Compound & Symmetry & Theory & Result \\
\hline
LaScNi$_{2}$As$_{2}$ & P$\bar{3}$m1, trigonal & r2SCAN & electrons per atom (filled shells, Ni 3d) 8.9; band centre from the Fermi level (filled shells, Ni 3d) -2.03 eV; electrons per atom (filled shells, As 4s) 1.5; band centre from the Fermi level (filled shells, As 4s) -11.86 eV; electrons per atom (filled shells, As 4p) 3.9; band centre from the Fermi level (filled shells, As 4p) -4.04 eV \\
V$_{2}$WMo$_{3}$ & Cmmm, orthorhombic & r2SCAN & electrons per atom (filled shells, V 3d) 3.9; band centre from the Fermi level (filled shells, V 3d) -1.63 eV; electrons per atom (filled shells, W 5d) 5.0; band centre from the Fermi level (filled shells, W 5d) -2.47 eV; electrons per atom (filled shells, Mo 4d) 5.3; band centre from the Fermi level (filled shells, Mo 4d) -2.57 eV \\
Ce3Nd4PmN8 & R-3m & r2SCAN & electrons per atom (filled shells, Pm 5d) 1.5; band centre from the Fermi level (filled shells, Pm 5d) -2.71 eV; electrons per atom (filled shells, N 2p) 4.0; band centre from the Fermi level (filled shells, N 2p) -2.67 eV \\
ilinskite (NaCu$_{5}$O$_{2}$(SeO$_{3}$)$_{2}$Cl$_{3}$) & - & r2SCAN+U & electrons per atom (filled shells, Cu 3d) 9.2; band centre from the valence band top (filled shells, Cu 3d) -3.45 eV; electrons per atom (filled shells, Se 4p) 2.1; band centre from the valence band top (filled shells, Se 4p) -5.31 eV; electrons per atom (filled shells, Cl 3p) 5.7; band centre from the valence band top (filled shells, Cl 3p) -1.55 eV \\
Li$_{3}$Tc$_{2}$O$_{6}$ & C2/m, monoclinic & r2SCAN & electrons per atom (filled shells, Tc 4d) 4.8; band centre from the valence band top (filled shells, Tc 4d) -4.24 eV; electrons per atom (filled shells, O 2p) 4.9; band centre from the valence band top (filled shells, O 2p) -4.08 eV \\
Ba$_{2}$ZrOSe$_{3}$ & Immm, orthorhombic & r2SCAN+rVV10 & electrons per atom (filled shells, Ba 5p) 6.0; band centre from the valence band top (filled shells, Ba 5p) -12.43 eV; electrons per atom (filled shells, Zr 4d) 2.2; band centre from the valence band top (filled shells, Zr 4d) -3.07 eV; electrons per atom (filled shells, O 2p) 4.9; band centre from the valence band top (filled shells, O 2p) -2.81 eV \\
C$_{11}$H$_{11}$ClN$_{2}$O$_{6}$S & P$\bar{1}$, triclinic & r2SCAN+rVV10 & electrons per atom (filled shells, C 2p) 2.8; band centre from the valence band top (filled shells, C 2p) -4.51 eV; electrons per atom (filled shells, H 1s) 0.6; band centre from the valence band top (filled shells, H 1s) -5.87 eV; electrons per atom (filled shells, O 2p) 4.7; band centre from the valence band top (filled shells, O 2p) -3.30 eV \\
Y2GeMoO8 & I-4 & r2SCAN & electrons per atom (filled shells, Y 4d) 1.1; band centre from the valence band top (filled shells, Y 4d) -2.99 eV; electrons per atom (filled shells, Ge 4s) 0.6; band centre from the valence band top (filled shells, Ge 4s) -6.26 eV; electrons per atom (filled shells, Ge 4p) 0.9; band centre from the valence band top (filled shells, Ge 4p) -3.35 eV \\
CuAu$_{6}$Ge & I4/mmm, tetragonal & r2SCAN & electrons per atom (filled shells, Ge 4p) 3.0; band centre from the Fermi level (filled shells, Ge 4p) -4.52 eV \\
CaCu2Au10 & Fmmm & r2SCAN & electrons per atom (filled shells, Cu 3d) 9.8; band centre from the Fermi level (filled shells, Cu 3d) -2.57 eV; electrons per atom (filled shells, Au 5d) 9.8; band centre from the Fermi level (filled shells, Au 5d) -4.35 eV \\
BaZnOTe & Cmcm & r2SCAN+rVV10 & electrons per atom (filled shells, Ba 5p) 5.9; band centre from the valence band top (filled shells, Ba 5p) -12.98 eV; electrons per atom (filled shells, Zn 3d) 9.9; band centre from the valence band top (filled shells, Zn 3d) -6.66 eV; electrons per atom (filled shells, O 2p) 5.4; band centre from the valence band top (filled shells, O 2p) -3.05 eV \\
CeCuNTe & P4/nmm & r2SCAN & electrons per atom (filled shells, N 2p) 3.7; band centre from the valence band top (filled shells, N 2p) -2.84 eV; electrons per atom (filled shells, Te 5s) 1.7; band centre from the valence band top (filled shells, Te 5s) -11.93 eV; electrons per atom (filled shells, Te 5p) 4.6; band centre from the valence band top (filled shells, Te 5p) -3.48 eV \\
Mg$_{4}$AlB$_{10}$ & P6/mmm, hexagonal & r2SCAN & electrons per atom (filled shells, Al 3p) 1.4; band centre from the Fermi level (filled shells, Al 3p) -8.32 eV; electrons per atom (filled shells, B 2p) 2.9; band centre from the Fermi level (filled shells, B 2p) -4.25 eV \\
Ag6Zn6Sn & Immm & r2SCAN & electrons per atom (filled shells, Sn 5p) 3.3; band centre from the Fermi level (filled shells, Sn 5p) -3.07 eV \\
C4H12F3FeN2O4S & P-1 & r2SCAN+rVV10 & electrons per atom (filled shells, N 2p) 3.6; band centre from the valence band top (filled shells, N 2p) -7.00 eV; electrons per atom (filled shells, H 1s) 0.6; band centre from the valence band top (filled shells, H 1s) -5.57 eV; electrons per atom (filled shells, Fe 3d) 5.6; band centre from the valence band top (filled shells, Fe 3d) -4.11 eV \\
HfRuSi & Ima2 & r2SCAN & electrons per atom (filled shells, Hf 5d) 3.1; band centre from the Fermi level (filled shells, Hf 5d) -2.96 eV; electrons per atom (filled shells, Ru 4d) 7.4; band centre from the Fermi level (filled shells, Ru 4d) -2.76 eV; electrons per atom (filled shells, Si 3p) 2.9; band centre from the Fermi level (filled shells, Si 3p) -3.79 eV \\
Aurivillius-phase La$_{2}$Bi$_{2}$Ti$_{3}$O$_{12}$ & - & r2SCAN & electrons per atom (filled shells, La 5d) 1.1; band centre from the valence band top (filled shells, La 5d) -2.71 eV; electrons per atom (filled shells, La 4f) 0.2; band centre from the valence band top (filled shells, La 4f) -1.65 eV; electrons per atom (filled shells, Bi 6s) 1.8; band centre from the valence band top (filled shells, Bi 6s) -8.46 eV \\
TiNbMn$_{2}$ & P4/mmm, tetragonal & r2SCAN & electrons per atom (filled shells, Ti 3d) 2.9; band centre from the Fermi level (filled shells, Ti 3d) -1.75 eV; electrons per atom (filled shells, Nb 4d) 4.4; band centre from the Fermi level (filled shells, Nb 4d) -2.51 eV; electrons per atom (filled shells, Mn 3d) 6.0; band centre from the Fermi level (filled shells, Mn 3d) -1.61 eV \\
Y$_{4}$NiIr$_{2}$ & R$\bar{3}$m, rhombohedral & r2SCAN & electrons per atom (filled shells, Y 4d) 2.1; band centre from the Fermi level (filled shells, Y 4d) -2.36 eV; electrons per atom (filled shells, Ni 3d) 8.9; band centre from the Fermi level (filled shells, Ni 3d) -1.69 eV; electrons per atom (filled shells, Ir 5d) 8.1; band centre from the Fermi level (filled shells, Ir 5d) -2.72 eV \\
Ba$_{3}$Lu$_{2}$WO$_{9}$ & P$\bar{3}$m1, trigonal & r2SCAN & electrons per atom (filled shells, W 5d) 3.1; band centre from the valence band top (filled shells, W 5d) -4.73 eV; electrons per atom (filled shells, O 2p) 5.1; band centre from the valence band top (filled shells, O 2p) -2.28 eV \\
CoCr3Te8 & C2/m & r2SCAN+rVV10 & electrons per atom (filled shells, Te 5p) 4.3; band centre from the Fermi level (filled shells, Te 5p) -2.72 eV \\
Sr$_{2}$Pt$_{4}$InBi$_{3}$ & P$\bar{4}$m2, tetragonal & r2SCAN+rVV10 & electrons per atom (filled shells, Bi 6s) 1.8; band centre from the Fermi level (filled shells, Bi 6s) -11.52 eV; electrons per atom (filled shells, Bi 6p) 3.5; band centre from the Fermi level (filled shells, Bi 6p) -3.74 eV \\
Ba$_{2}$CaMg$_{3}$ & P4/mmm, tetragonal & r2SCAN & electrons per atom (filled shells, Ba 5p) 6.0; band centre from the Fermi level (filled shells, Ba 5p) -14.19 eV \\
Zr$_{3}$Ir$_{2}$AuZn$_{3}$ & P$\bar{6}$2m, hexagonal & r2SCAN & electrons per atom (filled shells, Zr 4d) 3.2; band centre from the Fermi level (filled shells, Zr 4d) -2.51 eV; electrons per atom (filled shells, Ir 5d) 8.1; band centre from the Fermi level (filled shells, Ir 5d) -3.09 eV; electrons per atom (filled shells, Au 5d) 9.7; band centre from the Fermi level (filled shells, Au 5d) -5.26 eV \\